Computed values

r2SCAN+rVV10 predicts that TlBO$_{3}$ in R$\bar{3}$c, rhombohedral has a total magnetic moment per atom of 0.0 μ_B/atom.

r²SCAN predicts that RbTmO$_{2}$ (rubidium thulium oxide) in R$\bar{3}$m, rhombohedral (remark: 4f moments left out) has a total magnetic moment per atom of 0.0 μ_B/atom.

r²SCAN gives Ruddlesden-Popper Ba$_{2}$SnO$_{4}$ in I4/mmm, tetragonal a total magnetic moment per atom of 0.0 μ_B/atom.

GGA-PBE gives intermetallic Ti$_{2}$Rh in I4/mmm, tetragonal a total magnetic moment per atom of 0.0 μ_B/atom.

r²SCAN gives CsLi$_{3}$O$_{2}$ (cesium lithium oxide) in P6$_{3}$/mmc, hexagonal a total magnetic moment per atom of 0.0 μ_B/atom.

r2SCAN+rVV10 gives Zr$_{4}$P$_{5}$Se$_{3}$ in P4mm, tetragonal a total magnetic moment per atom of 0.0 μ_B/atom.

r2SCAN+rVV10 gives Li4SnS4 in I222 a total magnetic moment per atom of 0.0 μ_B/atom.

r²SCAN gives 1T-NiTe2 in P-3m1 a total magnetic moment per atom of 0.0 μ_B/atom.

r²SCAN predicts that Rb2PtAs2 in Cmcm has a total magnetic moment per atom of 0.0 μ_B/atom.

r²SCAN predicts that intermetallic RhAgZn$_{2}$ in P4/mmm, tetragonal has a total magnetic moment per atom of 0.0 μ_B/atom.

r²SCAN gives intermetallic ThPt$_{2}$Al$_{3}$ in P6/mmm, hexagonal a total magnetic moment per atom of 0.0 μ_B/atom.

r2SCAN+rVV10 gives 2H-AuAlO$_{2}$ a total magnetic moment per atom of 0.0 μ_B/atom.

r2SCAN+rVV10 predicts that KSrPSe$_{4}$ in P2$_{1}$/m, monoclinic has a total magnetic moment per atom of 0.0 μ_B/atom.

r²SCAN predicts that Na$_{3}$AsOS$_{3}$ in R3m, rhombohedral has a total magnetic moment per atom of 0.0 μ_B/atom.

r2SCAN+rVV10 predicts that PbVO$_{3}$Cl in P2$_{1}$/c, monoclinic has a total magnetic moment per atom of 0.0 μ_B/atom.

r²SCAN gives Rb$_{3}$NaW$_{2}$O$_{8}$ (rubidium sodium tungsten oxide) in P$\bar{3}$m1, trigonal a total magnetic moment per atom of 0.0 μ_B/atom.

r2SCAN+U gives Sr$_{2}$NiZrO$_{6}$ (strontium nickel zirconium oxide) in R$\bar{3}$, rhombohedral a total magnetic moment per atom of 0.0 μ_B/atom.

r2SCAN+rVV10 predicts that NaCdPO$_{4}$ in Fdd2, orthorhombic has a total magnetic moment per atom of 0.0 μ_B/atom.

r2SCAN+rVV10 gives Li$_{2}$CeN$_{2}$ (lithium cerium nitride) in P$\bar{3}$m1, trigonal a total magnetic moment per atom of 0.0 μ_B/atom.

r²SCAN gives InHf$_{2}$SbO$_{8}$ in C2/c, monoclinic a total magnetic moment per atom of 0.0 μ_B/atom.

r²SCAN gives BaMg$_{2}$(SO$_{4}$)$_{3}$ in R$\bar{3}$c, rhombohedral a total magnetic moment per atom of 0.0 μ_B/atom.

r2SCAN+rVV10 predicts that KLuSnO$_{4}$ (potassium lutetium tin oxide) in Pnma, orthorhombic has a total magnetic moment per atom of 0.0 μ_B/atom.

r2SCAN+rVV10 predicts that YBi$_{2}$O$_{4}$Cl in P4/mmm, tetragonal has a total magnetic moment per atom of 0.0 μ_B/atom.

r²SCAN gives intermetallic HfCu$_{4}$In in F$\bar{4}$3m, cubic a total magnetic moment per atom of 0.0 μ_B/atom.

HSE06+D3 gives Hg$_{2}$P$_{2}$Se$_{6}$ in C2/c, monoclinic a total magnetic moment per atom of 0.0 μ_B/atom.

r²SCAN gives intermetallic Y$_{2}$Sn in P6$_{3}$/mmc, hexagonal a total magnetic moment per atom of 0.6 μ_B/atom.

r2SCAN+rVV10 gives TlInCl$_{6}$ (thallium indium chloride) in P312, trigonal a total magnetic moment per atom of 0.0 μ_B/atom.

r2SCAN+rVV10 predicts that Pt$_{23}$Ag$_{8}$Ge$_{5}$ (platinum silver germanide) in C2, monoclinic has a total magnetic moment per atom of 0.0 μ_B/atom.

r²SCAN gives intermetallic ThTa$_{9}$ in P4/nmm, tetragonal a total magnetic moment per atom of 0.0 μ_B/atom.

r2SCAN+rVV10 predicts that TiTaS$_{4}$ (titanium tantalum sulfide) in C2/m, monoclinic has a total magnetic moment per atom of 0.0 μ_B/atom.

r²SCAN gives Cs2Al2Sb2O7 in P-3m1 a total magnetic moment per atom of 0.0 μ_B/atom.

GGA-PBE predicts that intermetallic CaAu in P2$_{1}$/m, monoclinic has a total magnetic moment per atom of 0.0 μ_B/atom.